Computed values

AlN, carbon-for-nitrogen substitution (C_{N}), charge 0, spin 1/2, about Cs symmetry, nucleus: Al with 4 N at 1.89 to 1.91 Å, 2.98 Å from the atom with the most spin by HSE06 (remark: the isotropic part lacks core polarization) => ²⁷Al principal hyperfine constant A_ii (smallest in magnitude) 3.47 MHz, principal ²⁷Al hyperfine coupling of second-largest magnitude 3.57 MHz, largest-magnitude principal value of the ²⁷Al hyperfine tensor 4.58 MHz
α-Al2O3 in #167, nitrogen-for-oxygen substitution (N_{O}), charge +2, spin 1/2, about C1 symmetry, nucleus: Al with 5 O at 1.83 to 1.96 Å and 1 N at 2.11 Å, 2.11 Å from the atom with the most spin by HSE06 (remark: the isotropic part lacks core polarization) => ²⁷Al principal hyperfine constant A_ii (smallest in magnitude) -10.9 MHz, principal ²⁷Al hyperfine coupling of second-largest magnitude -18.1 MHz, largest-magnitude principal value of the ²⁷Al hyperfine tensor -18.3 MHz